Calculated properties

(0001) surface of β-Si3N4 with NH2 and NH coverages of 6.0 and 6.0 nm⁻², C atom (in C6H18N3Zr; bonded to 3 H and N; one of 2 alike) of the adsorbed product of the step N-Zr(NEtMe)3* + NH3 → N-Zr(NH2)(NEtMe)2* + HNEtMe (earlier: Zr(NEtMe)4 binds at N-H and loses NEtMe as HNEtMe), 0.67 nm⁻² coverage by r2SCAN+rVV10 (remark: the product may have lower forms) => C-H bond length (min) 1.09 Å, d_max(C–H) 1.10 Å, C-N bond distance 1.44 Å, vertical position with respect to the top non-H surface atom prior to adsorption 4.4 Å
hydroxylated monoclinic HfO2(-111) surface (2.3 terminal OH/nm², 2.3 bridging OH/nm²), C atom (in C4H12N2Zr; bonded to 3 H and N; one of 4 alike) of the adsorbed product of the step O-H* + O-Zr(NMe2)3* → (O)2Zr(NMe2)2* + HNMe2 (earlier: Zr(NMe2)4 binds at O-H and loses NMe2 as HNMe2), 0.76 nm⁻² coverage by r2SCAN+rVV10 (remark: the product may have lower forms) => C-H bond length (min) 1.09 Å, d_max(C–H) 1.10 Å, C-N bond distance 1.45 Å, vertical position with respect to the top non-H surface atom prior to adsorption 2.4 Å
SiO2(101) (α-cristobalite, single SiOH: 4.9 nm⁻²), C atom (in C2H6O2Sb; bonded to 2 H, O and C) of the adsorbed product of the step O-Sb(OEt)2* + H2O → O-Sb(OH)(OEt)* + EtOH (earlier: Sb(OEt)3 binds at O-H and loses OEt as EtOH), 0.61 nm⁻² coverage by r2SCAN+rVV10 (remark: the product may have lower forms) => C-H bond length (min) 1.09 Å, d_max(C–H) 1.10 Å, C-O bond distance 1.44 Å, bond length d(C-C) 1.51 Å, vertical position with respect to the top non-H surface atom prior to adsorption 2.2 Å
α-Al2O3(0001) with mixed termination after chlorination, 5.1 terminal Cl and 5.1 bridging OH per square nanometre, C atom (in C9H21O3Ti; bonded to 3 H and C; one of 6 alike) of the adsorbed product of the step O-H* + Ti(OiPr)4 → O-Ti(OiPr)3* + iPrOH, 0.73 nm⁻² coverage by r2SCAN+rVV10 (remark: the product may have lower forms) => C-H bond length (min) 1.08 Å, d_max(C–H) 1.09 Å, bond length d(C-C) 1.50 Å, vertical position with respect to the top non-H surface atom prior to adsorption 1.6 Å